First-principles data

crystal & case & functional & remark & theoretical initial thin-slab band gap including surface states [eV] \\
\hline
amorphous SiO2 with a surface OH density of 4.1 nm⁻² & etch step (*O)2SiF2 + NH3(g) → (*O)SiF2(NH2) + *OH (NH3 breaking the Si-O back bond; once the site has reacted with 1 HF), at the Si that starts bonded to F at 1.57, F at 1.58, O at 1.59 and O at 1.61 Å, whose 1.59 Å bond breaks, 1.45 nm² cell & r2SCAN+rVV10 & one patch of a glass that a learned potential made; one site of one small amorphous model; the surface is metastable, as it has a lower form & 6.33 \\